compound & system & method & remark & log10 of the reactive uptake coefficient at 300 °C, excluding site blocking by the layer \\
\hline
N$_{2}$H$_{4}$* → 2 NH$_{2}$* on F-precovered Ru(0001) (11.8 F/nm²) & simulation cell of 1.02 nm² in the surface plane & harmonic transition-state theory on r2SCAN+rVV10//rev-vdW-DF2 & the same calculation in rev-vdW-DF2 missed its lab check on clean surfaces' barriers; any barrier to entering the layer is left out & 0.0 \\